Calculations on the (010) surface of CoNiGeSi (Pmc21) (5.8 Å film) with GGA-PBE yield an electronic density of states near the Fermi level (within about 0.2 eV) of 0.504 states/eV per atom.
Calculations on ordered Hf₀.₅Zr₀.₅N (112̄0) (P6̄m2, #187) (4.8 Å thick) with GGA-PBE yield an electronic density of states near the Fermi level (within about 0.2 eV) of 0.665 states/eV per atom.
With optB88-vdW, we obtain for Nb (111) (12.3 Å thick) an electronic density of states near the Fermi level (within about 0.2 eV) of 1.101 states/eV per atom.
With GGA-PBE, we obtain for ordered Hf₀.₅Ti₀.₅Si (010) (P2₁/m, #11) (7.4 Å thick) an electronic density of states near the Fermi level (within about 0.2 eV) of 0.594 states/eV per atom.
With r²SCAN, we obtain for B19 TiPt (100) (11.6 Å thick) an electronic density of states near the Fermi level (within about 0.2 eV) of 1.021 states/eV per atom.
Calculations on a sheet of PtTe (R-3m) (1 layer) with PBE+D3(BJ) yield an electronic density of states near the Fermi level (within about 0.2 eV) of 0.596 states/eV per atom.
Calculations on Pt₂Al₃ (101̄0) (P3̄m1, #164) (3.7 Å thick) with GGA-PBEsol yield an electronic density of states near the Fermi level (within about 0.2 eV) of 0.548 states/eV per atom.
With r2SCAN+D4, we obtain for SrCu₂Sb₂ (100) (P4/nmm, #129) (6.8 Å thick) (remark: doubtful) an electronic density of states near the Fermi level (within about 0.2 eV) of 0.362 states/eV per atom.
With PBE+D3(BJ), we obtain for TiSSe (R3m) (remark: doubtful) an electronic density of states near the Fermi level (within about 0.2 eV) of 0.250 states/eV per atom.
With GGA-PBEsol, we obtain for the (001) surface of fcc La (Fm-3m) (10.3 Å film) an electronic density of states near the Fermi level (within about 0.2 eV) of 1.960 states/eV per atom.
With GGA-PBE, we obtain for rock-salt YBi (001) (18.7 Å thick) an electronic density of states near the Fermi level (within about 0.2 eV) of 0.130 states/eV per atom.
Calculations on TaN (101̄0) (P6̄2m, #189) (15.0 Å thick) with optB88-vdW yield an electronic density of states near the Fermi level (within about 0.2 eV) of 0.366 states/eV per atom.
With GGA-PBEsol, we obtain for Fe₃CoPdNi (Cm, #8) an electronic density of states near the Fermi level (within about 0.2 eV) of 0.836 states/eV per atom, a spin polarization near the Fermi level of -56.61 % and a max. atomic spin moment ms of 2.688 Bohr magnetons.
Calculations on ordered Si₀.₅Sn₀.₂₅Ge₀.₂₅ (110) (P4/mmm, #123) (13.6 Å thick) with GGA-PBEsol (remark: doubtful) yield an electronic density of states near the Fermi level (within about 0.2 eV) of 0.533 states/eV per atom.
Calculations on FeCoB (Fmmm, #69) with GGA-PBEsol yield an electronic density of states near the Fermi level (within about 0.2 eV) of 0.812 states/eV per atom, a spin polarization near the Fermi level of -19.07 % and a max. atomic spin moment ms of 1.808 Bohr magnetons.
Calculations on hcp Ag (101̄0) (12.4 Å thick) with GGA-PBEsol (remark: doubtful) yield an electronic density of states near the Fermi level (within about 0.2 eV) of 0.297 states/eV per atom.
With LDA, we obtain for ZrSi₂ (001) (Cmcm, #63) (5.5 Å thick) an electronic density of states near the Fermi level (within about 0.2 eV) of 0.527 states/eV per atom.
With GGA-PBEsol, we obtain for AgCu₂Sn (100) (Pmmn, #59) (6.6 Å thick) (remark: doubtful) an electronic density of states near the Fermi level (within about 0.2 eV) of 0.367 states/eV per atom.
Calculations on marcasite-type CuSe₂ (100) (9.9 Å thick) with LDA yield an electronic density of states near the Fermi level (within about 0.2 eV) of 0.572 states/eV per atom.
With r2SCAN+rVV10+SOC, we obtain for the (010) surface of PtNiSi2 (Pmc21) (11.7 Å film) an electronic density of states near the Fermi level (within about 0.2 eV) of 0.481 states/eV per atom.
Calculations on NaCl-type LuBi with LDA yield an electronic density of states near the Fermi level (within about 0.2 eV) of 0.152 states/eV per atom and an average Fermi velocity of 7.064 10⁵ m/s.
Calculations on CoAgAl₂ (110) (P4/mmm, #123) (8.1 Å thick) with GGA-PBEsol yield an electronic density of states near the Fermi level (within about 0.2 eV) of 0.494 states/eV per atom and a max. atomic spin moment ms of 0.069 Bohr magnetons.
Calculations on a thin (001)-oriented layer of CdO (thickness ≈ 12 Å, Fe substituted for the outermost Cd) with GGA-PBEsol yield an electronic density of states near the Fermi level (within about 0.2 eV) of 0.799 states/eV per atom, a spin polarization near the Fermi level of -94.75 % and a max. atomic spin moment ms of 3.350 Bohr magnetons.
With GGA-PBEsol, we obtain for the (110) surface of Li2ZnGe (F-43m) (4.3 Å film) (remark: doubtful) an electronic density of states near the Fermi level (within about 0.2 eV) of 0.126 states/eV per atom.
Calculations on CoAl (112̄0) (P6̄m2, #187) (5.4 Å thick) with LDA yield an electronic density of states near the Fermi level (within about 0.2 eV) of 0.980 states/eV per atom and a max. atomic spin moment ms of 0.865 Bohr magnetons.
Calculations on a thin (001)-oriented layer of LiAg₂ (film thickness ca. 14 Å, {0001} surface in the underlying hexagonal setting, Au substitution at the outermost Ag positions) with PBE+D3(BJ) yield an electronic density of states near the Fermi level (within about 0.2 eV) of 0.284 states/eV per atom.
With GGA-PBEsol, we obtain for NiCuAl2 (P4/mmm) an electronic density of states near the Fermi level (within about 0.2 eV) of 0.225 states/eV per atom and an average Fermi velocity of 8.790 10⁵ m/s.
With GGA-PBE, we obtain for TaMoN₂ (112̄0) (P3m1, #156) (7.7 Å thick) an electronic density of states near the Fermi level (within about 0.2 eV) of 0.448 states/eV per atom.
With GGA-PBE, we obtain for NiAgIn₃ (112̄0) (P3m1, #156) (7.0 Å thick) (remark: doubtful) an electronic density of states near the Fermi level (within about 0.2 eV) of 0.483 states/eV per atom.
With LDA, we obtain for a sheet of VSnSe4 (C2/m) (1 layer) an electronic density of states near the Fermi level (within about 0.2 eV) of 0.493 states/eV per atom, a spin polarization near the Fermi level of 51.17 % and a max. atomic spin moment ms of 1.081 Bohr magnetons.
With LDA, we obtain for ZrTiSi2 (Pmc21) an electronic density of states near the Fermi level (within about 0.2 eV) of 0.297 states/eV per atom.
Calculations on orthorhombic NiSi (001) (Pnma, #62) (11.3 Å thick) with LDA yield an electronic density of states near the Fermi level (within about 0.2 eV) of 0.363 states/eV per atom.